Relaxed structures from a DFT study of interstitial Ga near the interface of amorphous HfO2 on amorphous In3GaZn2O8

They can include metastable forms and reference structures, such as a clean host or a free molecule. Learned potentials proposed many of the starting structures, and made any amorphous part.

A periodic cell (Ga11Hf40In30O160Zn20, charge +3), relaxed in r2SCAN:
261
Lattice="11 0 0 0 11 0 0 0 26.6804" pbc="T T T"
In 1.649 9.281 0.259
O 4.325 5.863 0.362
O 4.997 0.082 0.494
Ga 0.788 4.132 0.709
O 3.415 8.34 0.726
In 9.618 1.87 0.94
O 10.41 5.454 0.897
Zn 4.913 1.887 1.101
O 0.267 7.826 1.133
O 7.023 5.503 1.383
O 7.41 9.703 1.444
Zn 6.894 7.56 1.554
In 9.584 9.453 1.79
In 1.796 0.987 1.946
O 0.506 2.664 1.904
Zn 5.688 4.231 1.933
O 1.884 5.103 1.942
In 4.748 9.591 1.913
O 0.638 10.252 1.877
Zn 7.157 0.597 1.97
In 3.591 6.623 2.12
O 8.762 7.463 2.214
O 3.442 2.223 2.411
O 6.372 2.43 2.415
In 8.799 5.226 2.372
Ga 0.649 6.468 2.38
O 9.151 0.471 2.488
O 9.067 3.216 2.893
O 5.314 7.753 2.858
O 3.043 10.475 2.967
Zn 3.012 3.913 3.253
O 4.616 5.083 3.349
O 2.004 7.401 3.254
O 5.679 10.954 3.32
O 10.506 5.796 3.677
In 1.478 9.309 3.735
Zn 4.085 0.981 3.824
Zn 7.469 2.507 3.973
In 0.01 3.424 3.953
O 10.3 9.223 3.973
O 0.659 1.28 4.267
O 7.827 5.672 4.409
In 9.22 7.437 4.354
In 9.84 0.25 4.491
In 5.676 6.555 4.628
O 1.879 3.922 4.785
O 7.355 8.394 4.841
O 7.873 0.784 5.036
In 6.411 10.188 5.036
O 3.487 1.376 5.558
O 3.699 6.846 5.577
O 9.916 3.574 5.71
O 7.005 3.241 5.8
Ga 8.331 4.54 5.804
O 1.763 9.213 5.816
In 1.498 1.107 6.214
In 2.573 5.207 6.243
O 4.654 9.676 6.157
O 10.53 0.044 6.516
O 9.559 7.888 6.486
Ga 3.313 8.383 6.513
O 6.36 6.708 6.585
Ga 7.504 8.192 6.732
Ga 4.201 0.314 6.909
Zn 0.129 9.158 6.865
Zn 5.438 3.357 6.967
In 7.643 1.295 7.08
O 7.279 10.031 7.158
O 5.591 1.399 7.41
O 3.962 4.362 7.512
O 8.745 5.169 7.508
O 0.961 5.525 7.488
In 10.631 3.872 7.752
O 2.682 0.212 7.885
O 0.894 2.195 7.932
Ga 9.389 6.802 7.975
O 9.097 2.24 8.124
Zn 6.527 5.939 8.316
O 2.983 8.022 8.315
In 10.391 0.526 8.615
O 7.769 7.639 8.57
O 6.387 3.982 8.76
O 0.452 9.639 8.768
Zn 1.547 6.693 9.002
O 10.521 6.923 9.347
In 7.048 9.672 9.292
Zn 2.139 1.914 9.395
Zn 5.417 1.206 9.505
In 2.576 9.752 9.514
O 7.309 0.999 9.641
In 4.399 4.42 9.635
O 4.949 10.295 9.636
O 4.021 2.402 9.847
In 8.062 3.311 9.773
O 10.061 4.189 9.818
O 9.093 9.998 9.782
O 5.525 6.3 9.96
O 2.768 5.679 10.24
Ga 10.534 8.757 10.287
O 10.504 1.185 10.544
O 2.318 0.417 10.723
O 1.361 8.031 10.677
Ga 9.824 5.862 10.837
In 3.946 7.287 10.862
O 1.693 2.97 11.15
O 8.053 5.191 11.21
O 6.528 8.934 11.206
In 8.63 0.532 11.302
O 9.2 7.63 11.341
In 7.069 6.97 11.498
Ga 5.107 10.083 11.648
O 8.493 2.624 11.746
In 10.657 3.007 11.665
O 3.505 9.097 11.653
Zn 0.833 0.35 11.942
In 3.565 1.897 11.936
O 4.09 4.032 12.057
In 2.076 4.796 12.093
O 10.848 9.663 12.078
O 5.436 0.869 12.192
O 10.917 5.202 12.175
O 5.2 6.761 12.621
In 1.409 8.309 12.786
Zn 8.108 4.113 12.959
O 8.035 10.591 13.013
O 10.786 1.472 13.175
In 9.188 8.78 13.15
Ga 4.946 5.056 13.291
O 2.296 6.45 13.407
O 2.57 0.927 13.519
O 5.204 9.844 13.683
O 6.418 4.115 13.776
O 7.662 7.498 13.815
O 1.242 3.85 13.92
O 10.707 7.518 13.906
Zn 5.831 8.033 14.055
Hf 6.37 0.416 14.233
O 9.293 4.568 14.39
Hf 0.093 5.599 14.391
Zn 3.375 10.342 14.369
Hf 1.203 1.999 14.716
O 2.269 8.734 14.697
Zn 9.813 0.695 14.766
O 4.31 5.251 15.022
O 5.206 1.926 15.063
O 8.084 0.415 15.377
Hf 3.123 6.938 15.398
O 0.508 10.908 15.37
Zn 8.288 6.68 15.481
O 10.471 2.397 15.706
O 4.889 7.951 15.707
Hf 5.849 3.882 15.766
O 1.525 5.807 15.938
O 2.494 2.387 16.218
O 10.023 5.96 16.233
O 5.856 10.76 16.163
O 7.521 2.792 16.339
O 3.118 10.729 16.295
Hf 9.29 3.872 16.423
O 6.972 5.451 16.353
Hf 1.379 9.713 16.681
Hf 4.35 1.212 16.844
O 7.674 7.973 16.94
Hf 5.829 8.939 17.206
Hf 7.805 0.922 17.317
O 4.711 3.396 17.341
O 2.514 7.815 17.307
O 10.819 8.289 17.362
O 0.123 4.107 17.616
O 9.499 10.687 17.632
Hf 0.637 6.418 17.689
Hf 2.005 3.318 17.906
O 8.626 4.638 18.207
O 5.96 1.272 18.308
O 9.235 2.068 18.261
Hf 7.078 6.01 18.329
Hf 9.048 8.808 18.294
O 5.336 7.39 18.429
O 4.503 9.905 18.523
O 7.242 10.021 18.508
O 1.304 10.658 18.474
O 3.369 1.895 18.666
O 2.194 5.159 18.745
O 0.899 2.124 19.121
Hf 10.49 0.553 19.223
Hf 3.609 8.143 19.349
Hf 5.242 2.997 19.431
Hf 10.038 3.667 19.439
O 5.999 4.814 19.355
O 8.351 7.191 19.447
O 10.678 5.867 19.515
O 1.483 7.704 19.728
O 10.018 9.476 19.975
Hf 5.922 10.717 20.028
Hf 2.517 0.666 20.071
O 6.834 2.427 20.493
Hf 1.532 5.765 20.637
O 4.53 1.047 20.717
O 9.829 1.928 20.706
O 3.627 6.594 20.663
O 2.736 9.693 20.714
O 8.723 4.514 20.751
O 5.12 9.059 20.914
O 0.654 0.176 20.999
O 0.489 3.981 21.038
O 4.304 3.693 21.149
Hf 9.297 6.367 21.117
Hf 0.711 9.071 21.163
O 7.365 10.701 21.374
O 2.315 1.922 21.705
O 0.106 6.98 21.887
Hf 7.473 3.481 21.969
Hf 0.334 2.133 22.053
O 8.016 7.636 22.061
Hf 4.405 5.493 22.204
O 6.416 5.213 22.375
O 2.273 5.609 22.536
Hf 4.149 2.162 22.646
Hf 3.922 9.145 22.56
Hf 8.208 9.543 22.638
O 1.973 8.566 22.803
O 10.22 9.416 22.787
O 4.199 0.045 23.105
O 8.856 5.412 23.102
O 6.195 2.363 23.264
O 8.899 2.611 23.253
O 4.813 7.378 23.267
O 0.629 0.665 23.727
O 4.069 4.068 23.658
O 0.441 3.237 23.798
Hf 7.237 6.616 23.754
Hf 1.382 6.872 23.774
O 7.246 8.666 24.245
O 8.611 10.913 24.27
Hf 9.732 4.179 24.477
O 3.225 1.856 24.575
Hf 7.534 1.709 24.653
Hf 10.514 10.266 24.663
O 3.723 9.208 24.839
O 6.128 0.212 24.939
O 10.95 5.903 24.854
O 5.754 5.838 25.004
O 2.813 6.313 25.058
Hf 4.106 0.123 25.234
O 0.573 8.494 25.221
Hf 1.18 1.913 25.26
O 8.035 3.525 25.463
O 8.388 6.351 25.515
Hf 3.836 4.41 25.613
Hf 4.494 7.429 25.582
Hf 7.288 9.872 26.032
O 10.806 0.603 26.187
O 10.585 3.169 26.187
Zn 6.924 4.877 26.24
Hf 10.095 7.107 26.234
O 9.279 9.113 26.237
O 2.15 3.551 26.274
O 2.345 0.325 26.494
O 6.013 8.341 26.596
O 7.907 0.996 26.661
O 5.24 3.397 26.652

A periodic cell (Ga11Hf40In30O160Zn20, charge +3), relaxed in r2SCAN:
261
Lattice="11 0 0 0 11 0 0 0 26.6804" pbc="T T T"
In 1.685 9.286 0.243
O 4.34 5.866 0.352
O 5.014 0.075 0.501
Ga 0.814 4.125 0.713
O 3.436 8.334 0.744
In 9.623 1.882 0.935
O 10.446 5.454 0.881
Zn 4.935 1.881 1.105
O 0.315 7.824 1.137
O 7.021 5.477 1.355
O 7.411 9.71 1.449
Zn 6.9 7.523 1.508
In 9.599 9.466 1.758
O 0.535 2.673 1.916
O 1.919 5.104 1.932
In 4.79 9.579 1.923
O 0.659 10.256 1.865
Zn 7.176 0.586 2.026
In 1.819 0.996 1.952
Zn 5.715 4.207 1.972
In 3.622 6.613 2.124
O 8.781 7.461 2.134
In 8.823 5.205 2.304
O 3.472 2.214 2.43
Ga 0.687 6.462 2.379
O 9.179 0.463 2.468
O 6.369 2.399 2.454
O 9.077 3.192 2.802
O 5.357 7.73 2.856
O 3.067 10.471 2.956
Zn 3.001 3.897 3.255
O 2.038 7.371 3.298
O 4.617 5.066 3.361
O 5.714 10.885 3.379
O 10.52 5.798 3.654
In 1.482 9.297 3.676
Zn 4.136 0.956 3.83
O 10.282 9.211 3.942
Zn 7.525 2.566 3.983
In 10.966 3.434 3.966
O 7.841 5.63 4.245
O 0.664 1.301 4.27
In 9.2 7.422 4.27
In 9.855 0.252 4.469
In 5.747 6.518 4.613
O 1.847 3.968 4.781
O 7.884 0.79 4.974
O 7.339 8.264 4.97
In 6.472 10.113 5.093
O 3.503 1.363 5.556
O 9.745 3.577 5.639
O 3.82 6.857 5.634
O 6.948 3.255 5.804
O 1.781 9.252 5.753
Ga 8.127 4.706 5.876
In 1.519 1.049 6.201
In 2.582 5.255 6.197
O 4.691 9.673 6.207
O 10.535 0.041 6.493
O 6.72 6.239 6.482
O 9.651 7.828 6.453
Ga 3.314 8.422 6.478
Ga 7.696 8.04 6.842
Zn 0.182 9.197 6.849
Ga 4.212 0.319 6.924
In 7.614 1.317 6.985
Zn 5.386 3.375 6.983
O 7.403 10.022 7.101
O 5.589 1.409 7.435
O 0.827 5.579 7.358
O 3.866 4.349 7.515
O 8.9 5.183 7.516
Ga 10.18 6.473 7.575
In 10.513 3.671 7.665
O 2.685 0.184 7.885
O 0.892 2.155 7.907
O 9.041 2.161 8.125
O 2.88 8.032 8.226
Zn 6.48 5.974 8.375
In 10.33 0.453 8.608
O 7.453 7.701 8.634
O 0.445 9.624 8.748
O 6.347 4.009 8.76
Zn 1.595 6.771 9.093
In 6.984 9.711 9.229
O 10.53 6.929 9.293
Zn 2.111 1.874 9.393
Zn 5.392 1.231 9.528
In 2.627 9.712 9.539
In 4.332 4.434 9.636
O 4.926 10.313 9.629
O 7.27 1.027 9.689
O 9.056 9.993 9.746
O 3.981 2.411 9.843
In 8.008 3.289 9.777
O 10.046 4.135 9.77
O 5.349 6.328 9.971
Ga 10.485 8.735 10.229
O 2.674 5.637 10.251
O 10.468 1.165 10.521
O 2.305 0.393 10.723
Ga 9.797 5.83 10.736
O 1.356 8.082 10.679
O 8.011 5.194 11.14
O 1.67 2.927 11.17
In 7.039 7.022 11.21
In 3.821 7.136 11.232
O 6.621 9.039 11.247
In 8.587 0.513 11.296
O 9.186 7.601 11.284
In 10.617 2.989 11.622
O 3.531 9.104 11.65
O 8.474 2.628 11.748
Ga 5.124 10.079 11.651
Zn 0.796 0.343 11.903
In 3.549 1.888 11.937
O 4.074 4.051 12.056
In 2.027 4.75 12.121
O 10.865 5.183 12.139
O 10.796 9.66 12.052
O 5.419 0.871 12.204
O 5.41 6.723 12.645
In 1.369 8.342 12.781
Zn 8.053 4.146 12.917
O 2.605 6.564 13.142
In 9.164 8.757 13.101
O 8.081 10.646 13.067
O 10.792 1.474 13.156
Ga 4.979 5.038 13.296
O 2.569 0.935 13.534
O 5.219 9.843 13.695
O 6.398 4.032 13.802
O 10.733 7.465 13.834
O 1.219 3.886 13.939
O 7.739 7.577 13.958
Zn 5.907 8.045 14.057
Hf 6.365 0.425 14.25
O 9.211 4.539 14.397
Hf 10.974 5.556 14.373
Zn 3.381 10.343 14.353
Zn 9.78 0.678 14.707
Hf 1.176 1.989 14.713
O 2.255 8.734 14.669
O 4.302 5.259 15.013
O 5.183 1.914 15.097
O 8.073 0.439 15.408
Hf 3.149 6.977 15.37
O 0.49 10.912 15.367
Zn 8.278 6.692 15.553
O 10.439 2.396 15.676
O 4.909 7.961 15.698
Hf 5.817 3.879 15.793
O 1.488 5.895 15.812
O 2.468 2.357 16.22
O 9.998 5.935 16.231
O 5.854 10.753 16.178
O 3.113 10.701 16.287
O 7.481 2.796 16.388
Hf 9.26 3.843 16.437
O 6.941 5.449 16.377
Hf 1.365 9.716 16.682
Hf 4.337 1.181 16.859
O 7.663 7.957 17.008
Hf 5.832 8.938 17.219
Hf 7.801 0.92 17.338
O 2.514 7.81 17.279
O 4.648 3.402 17.358
O 10.812 8.276 17.361
O 0.151 4.112 17.584
Hf 0.65 6.401 17.641
O 9.5 10.686 17.653
Hf 2.038 3.313 17.904
O 9.256 2.087 18.239
O 8.637 4.65 18.215
O 5.952 1.273 18.319
Hf 7.08 6.015 18.347
Hf 9.057 8.808 18.32
O 5.327 7.391 18.438
O 4.502 9.914 18.525
O 7.243 10.027 18.525
O 1.303 10.661 18.474
O 3.369 1.872 18.674
O 2.2 5.183 18.707
O 0.908 2.138 19.12
Hf 10.501 0.566 19.223
Hf 5.24 2.993 19.44
Hf 10.065 3.682 19.428
O 5.998 4.807 19.357
Hf 3.617 8.152 19.362
O 10.695 5.878 19.498
O 8.355 7.192 19.474
O 1.505 7.724 19.734
O 10.024 9.48 19.992
Hf 5.924 10.721 20.039
Hf 2.52 0.671 20.09
O 6.84 2.428 20.495
Hf 1.548 5.779 20.619
O 4.534 1.054 20.73
O 9.837 1.945 20.696
O 8.745 4.512 20.749
O 3.639 6.588 20.656
O 2.741 9.707 20.73
O 5.116 9.057 20.913
O 0.653 0.188 21.003
O 0.507 3.993 21.03
Hf 9.314 6.366 21.12
O 4.305 3.696 21.152
Hf 0.718 9.077 21.171
O 7.362 10.698 21.388
O 2.32 1.928 21.718
O 0.124 6.985 21.879
Hf 7.491 3.484 21.966
Hf 0.336 2.147 22.054
O 8.037 7.633 22.072
Hf 4.418 5.498 22.207
O 6.431 5.217 22.374
O 2.283 5.615 22.526
Hf 3.925 9.153 22.568
Hf 8.22 9.541 22.645
Hf 4.16 2.168 22.653
O 1.979 8.574 22.812
O 10.233 9.415 22.793
O 4.21 0.049 23.113
O 8.873 5.408 23.103
O 6.21 2.37 23.265
O 8.919 2.614 23.25
O 4.806 7.386 23.271
O 0.636 0.672 23.726
O 4.081 4.074 23.659
O 0.457 3.247 23.799
Hf 7.263 6.615 23.764
Hf 1.394 6.87 23.769
O 7.26 8.668 24.251
O 8.624 10.915 24.27
Hf 9.749 4.185 24.483
Hf 7.551 1.708 24.65
O 3.24 1.862 24.578
Hf 10.527 10.27 24.665
O 6.139 0.216 24.937
O 10.961 5.912 24.852
O 3.719 9.215 24.857
O 5.767 5.842 24.994
O 2.822 6.311 25.057
Hf 4.12 0.13 25.241
O 0.586 8.499 25.226
Hf 1.192 1.913 25.261
O 8.056 3.52 25.465
O 8.41 6.35 25.519
Hf 3.846 4.409 25.615
Hf 4.502 7.429 25.578
Hf 7.296 9.886 26.04
O 10.82 0.604 26.188
O 10.606 3.169 26.187
Zn 6.9 4.839 26.225
Hf 10.115 7.114 26.241
O 9.292 9.12 26.238
O 2.169 3.545 26.276
O 2.36 0.336 26.497
O 6.023 8.343 26.589
O 7.916 0.995 26.656
O 5.254 3.392 26.653

A periodic cell (Ga11Hf40In30O160Zn20, charge +3), relaxed in r2SCAN:
261
Lattice="11 0 0 0 11 0 0 0 26.6804" pbc="T T T"
In 1.692 9.279 0.247
O 4.346 5.851 0.353
O 5.039 0.04 0.484
Ga 0.815 4.12 0.712
O 3.437 8.309 0.749
In 9.631 1.871 0.924
O 10.444 5.452 0.882
Zn 4.93 1.849 1.076
O 0.303 7.822 1.14
O 7.02 5.458 1.362
O 7.43 9.686 1.448
Zn 6.898 7.501 1.527
In 9.612 9.445 1.758
O 0.538 2.67 1.911
Zn 5.707 4.172 1.949
O 1.915 5.096 1.933
In 4.795 9.547 1.911
O 0.671 10.245 1.873
Zn 7.188 0.551 2.003
In 1.819 0.992 1.959
In 3.632 6.59 2.131
O 8.767 7.457 2.181
In 8.822 5.211 2.315
O 9.204 0.454 2.45
O 3.48 2.201 2.414
O 6.375 2.354 2.4
Ga 0.688 6.456 2.379
O 9.088 3.193 2.788
O 5.379 7.713 2.911
O 3.082 10.458 2.933
Zn 2.992 3.87 3.264
O 4.605 5.031 3.338
O 2.045 7.359 3.292
O 5.723 10.836 3.369
O 10.528 5.791 3.663
In 1.504 9.286 3.673
Zn 4.159 0.935 3.805
Zn 7.563 2.469 3.898
O 10.287 9.186 3.935
In 10.964 3.443 3.97
O 0.681 1.316 4.255
O 7.855 5.673 4.263
In 9.201 7.407 4.306
In 9.899 0.23 4.458
In 5.713 6.438 4.652
O 1.845 3.963 4.796
O 7.907 0.671 4.912
In 6.468 10.045 5.078
O 7.356 8.175 5.235
O 3.514 1.381 5.512
O 7.003 3.096 5.676
O 9.741 3.571 5.651
O 3.805 6.881 5.652
O 1.867 9.298 5.728
Ga 8.058 4.646 5.838
In 1.538 1.149 6.198
In 2.589 5.252 6.221
O 4.746 9.725 6.27
O 6.32 5.512 6.411
O 10.582 0.065 6.491
O 9.829 7.958 6.484
Ga 3.369 8.459 6.493
Ga 4.239 0.411 6.917
In 7.613 1.396 6.884
Zn 5.471 3.591 6.907
Zn 0.371 9.28 6.912
Ga 8.059 8.46 6.958
O 7.486 10.216 7.17
O 5.603 1.499 7.447
O 8.849 5.314 7.416
O 0.828 5.59 7.368
O 3.781 4.255 7.539
Ga 10.21 6.501 7.555
In 10.467 3.706 7.669
O 2.704 0.254 7.873
O 0.865 2.198 7.916
O 8.998 2.187 8.128
O 2.86 8.09 8.227
Zn 6.539 6.034 8.267
O 7.399 7.773 8.481
In 10.302 0.498 8.597
O 6.368 4.04 8.784
O 0.475 9.704 8.8
Zn 1.595 6.802 9.105
O 10.514 6.965 9.282
In 6.947 9.777 9.283
Zn 2.124 1.931 9.381
Zn 5.399 1.302 9.485
In 2.64 9.774 9.542
In 4.366 4.47 9.601
O 10.002 4.174 9.745
O 9.048 9.994 9.726
O 4.908 10.376 9.655
O 7.256 1.041 9.788
In 7.979 3.272 9.816
O 3.986 2.454 9.877
O 5.393 6.383 9.928
O 2.707 5.674 10.24
Ga 10.492 8.765 10.238
O 10.457 1.191 10.517
O 2.307 0.443 10.727
Ga 9.782 5.856 10.731
O 1.339 8.089 10.684
O 1.655 2.969 11.157
O 8.01 5.204 11.173
In 3.851 7.17 11.202
O 6.574 9.028 11.245
In 8.616 0.523 11.334
In 7.028 7.016 11.261
O 9.166 7.624 11.274
In 10.616 3.018 11.623
O 3.513 9.127 11.646
Ga 5.106 10.113 11.672
O 8.491 2.645 11.784
Zn 0.798 0.366 11.895
In 3.552 1.921 11.942
O 4.062 4.072 12.074
In 2.028 4.787 12.102
O 10.862 5.209 12.126
O 10.789 9.684 12.052
O 5.41 0.891 12.256
O 5.385 6.731 12.653
In 1.377 8.358 12.779
Zn 8.047 4.164 12.937
In 9.165 8.757 13.107
O 8.064 10.622 13.071
O 10.791 1.484 13.155
O 2.6 6.583 13.151
Ga 4.959 5.048 13.315
O 2.569 0.958 13.536
O 5.206 9.845 13.702
O 6.389 4.053 13.816
O 10.734 7.484 13.833
O 1.215 3.906 13.927
O 7.729 7.558 13.934
Zn 5.904 8.055 14.065
Hf 6.357 0.433 14.252
O 9.214 4.561 14.405
Hf 10.978 5.573 14.372
Zn 3.37 10.363 14.356
Zn 9.79 0.693 14.721
Hf 1.178 2.015 14.705
O 2.248 8.751 14.677
O 4.294 5.268 15.034
O 5.187 1.924 15.112
O 8.073 0.47 15.401
Hf 3.146 6.988 15.37
O 0.495 10.929 15.372
Zn 8.273 6.694 15.546
O 10.442 2.414 15.674
O 4.908 7.966 15.704
Hf 5.814 3.888 15.805
O 1.486 5.907 15.814
O 2.468 2.366 16.219
O 10 5.949 16.235
O 5.859 10.756 16.18
O 3.116 10.707 16.292
O 7.482 2.813 16.4
Hf 9.264 3.858 16.439
O 6.94 5.459 16.384
Hf 1.364 9.725 16.679
Hf 4.338 1.186 16.864
O 7.668 7.967 16.999
Hf 5.835 8.944 17.221
Hf 7.803 0.93 17.336
O 2.519 7.816 17.284
O 4.64 3.413 17.368
O 10.817 8.284 17.361
O 0.156 4.12 17.585
Hf 0.652 6.409 17.645
O 9.501 10.692 17.647
Hf 2.043 3.318 17.905
O 9.26 2.091 18.239
O 8.642 4.657 18.22
O 5.953 1.277 18.317
Hf 9.059 8.813 18.317
Hf 7.081 6.02 18.352
O 5.332 7.394 18.441
O 4.505 9.917 18.53
O 7.247 10.032 18.527
O 1.307 10.664 18.476
O 3.37 1.872 18.677
O 2.204 5.188 18.709
O 0.91 2.142 19.119
Hf 10.504 0.568 19.22
Hf 5.242 2.994 19.44
Hf 10.071 3.683 19.428
O 6.004 4.808 19.364
Hf 3.614 8.152 19.354
O 10.697 5.878 19.5
O 8.361 7.197 19.473
O 1.502 7.722 19.731
O 10.028 9.484 19.989
Hf 5.931 10.723 20.042
Hf 2.523 0.667 20.089
O 6.843 2.421 20.492
Hf 1.55 5.778 20.62
O 4.538 1.053 20.731
O 9.839 1.944 20.695
O 3.641 6.595 20.658
O 2.744 9.701 20.728
O 8.749 4.51 20.75
O 5.125 9.059 20.916
O 0.657 0.186 21.002
O 0.511 3.991 21.031
O 4.303 3.693 21.149
Hf 9.318 6.363 21.119
Hf 0.72 9.076 21.169
O 7.368 10.697 21.393
O 2.324 1.925 21.718
O 0.127 6.981 21.88
Hf 7.497 3.476 21.963
Hf 0.34 2.142 22.052
O 8.037 7.627 22.073
Hf 4.422 5.493 22.2
O 6.435 5.207 22.373
O 2.289 5.609 22.524
Hf 3.931 9.142 22.564
Hf 8.22 9.534 22.648
Hf 4.164 2.163 22.65
O 1.983 8.568 22.81
O 10.234 9.406 22.791
O 4.206 0.039 23.109
O 8.876 5.401 23.103
O 8.925 2.605 23.247
O 6.214 2.363 23.261
O 4.815 7.374 23.27
O 0.642 0.664 23.724
O 4.086 4.069 23.654
O 0.463 3.239 23.798
Hf 7.265 6.605 23.761
Hf 1.403 6.865 23.767
O 7.257 8.657 24.256
O 8.632 10.904 24.267
Hf 9.753 4.174 24.479
Hf 7.556 1.695 24.644
O 3.248 1.857 24.578
Hf 10.535 10.261 24.662
O 10.968 5.902 24.845
O 6.145 0.202 24.922
O 3.729 9.2 24.857
O 5.775 5.831 24.997
O 2.828 6.304 25.057
Hf 4.126 0.117 25.232
O 0.597 8.491 25.226
Hf 1.201 1.905 25.258
O 8.061 3.507 25.463
O 8.415 6.339 25.52
Hf 3.85 4.397 25.611
Hf 4.509 7.414 25.578
Hf 7.296 9.873 26.039
O 10.833 0.593 26.186
O 10.611 3.162 26.183
Zn 6.917 4.834 26.226
Hf 10.123 7.103 26.23
O 9.295 9.105 26.231
O 2.17 3.541 26.271
O 2.373 0.325 26.495
O 7.925 0.974 26.643
O 5.254 3.374 26.644
O 6.021 8.327 26.611
